Computed values

| compound | space group | case | theory | remark | result |
|---|---|---|---|---|---|
| tetragonal PbTiO3 | P4mm, No. 99 | Ca dopant on a Ti site | r2SCAN meta-GGA | - | QTAIM charge of the Ca atom with the defect in the 0 charge state 1.57 e; QTAIM charge of the Ca atom with the defect in the -2 charge state 1.54 e |
| antipolar Pbca-ZrO2 with 3.12% of the host cations replaced by barium and 3.12% by molybdenum | - | stress-free, one quasi-random Zr30BaMoO64 cell | r2SCAN+rVV10 | - | average Bader charge of Ba 1.54 e; average Bader charge of Zr 2.69 e; average Bader charge of Mo 2.85 e; average Bader charge of O -1.33 e |
| reaction Ir(EtCp)(chd)* → Ir(chd)* + (EtCp)* on Ir(211) precovered with 7.7 NH per nm² | - | 1.82 nm² cell, chd: 1,3-cyclohexadiene | harmonic transition-state theory on RPBE//rev-vdW-DF2 | an adsorbate's ring lies on the surface, and has nearly left its metal; may be too fast, as any rise to the separated fragments isn't counted; the reactant is unbound in this method, so this means little | log10 k_fwd (s⁻¹) at 200 °C 9.4; log10 k_fwd (s⁻¹) at 300 °C 10.1; log10 k_fwd (s⁻¹) at 400 °C 10.6 |
| amorphous InGaO_x (In/Ga = 1/5) | - | Ga atom (bonded to 4 O; 3.85 Å from the defect) at an O vacancy (charge 0; the missing O was bonded to 1 In and 2 Ga; nearest metals Ga at 1.3 Å, Ga at 1.8 Å, In at 2.4 Å, Ga at 3.3 Å and Ga at 3.6 Å) | LAK on r2SCAN geometries | such values missed their lab check; a learned potential made the glass | ⁷¹Ga quadrupole coupling constant (C_Q) -16.8 MHz |
| hydroxylated α-cristobalite SiO2(101) (single silanols, 4.9 OH/nm²) | - | band of the symmetric N-C stretch of CH3 bonded to N (3 modes per cell) at the reacting site after the step Hf-O-H* + Zr(NMe2)4 → Hf-O-Zr(NMe2)3* + HNMe2 (earlier: HfCl4 binds at O-H and loses Cl as HCl, then H2O replaces the grafted group's Cl with OH, releasing HCl (three times)), 1.6 nm² cell | r2SCAN+rVV10 | such values missed their lab check in r2SCAN+rVV10; the product may have lower forms | intensity-weighted band center in the harmonic approximation 971 cm⁻¹; ω_harm (D in place of H) 840 cm⁻¹ |
| orthorhombic PtSi | Pnma, No. 62 | free-standing 1.68 nm thick (100) film, 24 atomic layers, both faces Si-terminated and cut 0.96 Å above the next Pt layer, 300 K, current along [010] | r2SCAN meta-GGA | not checked against measurements | width-normalised ballistic conductance for a chemical potential shift of -0.2 eV 9.25 G₀/nm; width-normalised ballistic conductance for a chemical potential shift of -0.1 eV 8.23 G₀/nm; width-normalised ballistic conductance for a chemical potential shift of +0.1 eV 7.08 G₀/nm; width-normalised ballistic conductance for a chemical potential shift of +0.2 eV 7.15 G₀/nm |
| cubic PtAl2 | Fm-3m, No. 225 | free-standing 0.76 nm diameter [110] nanowire, 11 atoms per repeat, as Al7Pt4, 300 K, current along the wire | PBEsol on rescaled r2SCAN geometries | not checked against measurements; very sensitive to the Fermi level; run without spin, though it may be magnetic | Sharvin conductance at a Fermi-level offset of -0.2 eV 1.94 G₀; Sharvin conductance at a Fermi-level offset of -0.1 eV 1.57 G₀; Sharvin conductance at a Fermi-level offset of +0.1 eV 4.24 G₀; Sharvin conductance at a Fermi-level offset of +0.2 eV 3.49 G₀ |
| amorphous Ga-Zn oxide (Ga:Zn = 1:2) | - | Zn atom (bonded to 4 O at 1.95 to 2.08 Å), defect-free, quenched sample 7 | LAK on r2SCAN geometries | such values missed their lab check; a learned potential made the glass; the sign means little, as η is near 1 | ⁶⁷Zn quadrupole coupling C_Q (eQV_zz/h) 14.8 MHz |